Computed values

Calculations on the attack of two HF molecules in water that cleaves the Zr–O bond of Zr(OH)₃-OZr(OH)₃ (a molecular model of ZrO₂) (1 M pre-complexed etchant, +3 explicit H2O, new metal-ligand bond forms first) with LC-ωPBE-D3(BJ)/SMD//B3LYP-D4 (remark: this method missed its lab check; the vibrations don't confirm a saddle; includes the metal's uptake of water; the metal may hold too few waters; forms with a further bridge, which can be much lower, were left out) yield a Gibbs free energy of the second transition state (H transfer) relative to the separated reactants at 25 °C of -109.4 kJ/mol.

With PBE0-D3(BJ)/SMD//B3LYP-D4, we obtain for the aqueous Si-Si cleavage reaction between HF and the Si(SiH₃)(OH)₂-SiH₃ cluster model of silicon (6 extra explicit H2O, [etchant] = 1 M, associative pathway) (remark: this method missed its lab check; no saddle was found, so a constrained structure stands in for it) a ΔG‡ of TS2 (Si–Si scission, 25 °C) measured from the separated reactants of 69.2 kJ/mol.